Computed values

Ag₂HgSiSeS₃ (Cm) by G₀W₀@r2SCAN -> minimum direct band gap Eg (G0W0 on r2SCAN) 1.60 eV, r2SCAN-based G0W0 direct–fundamental gap difference 0.15 eV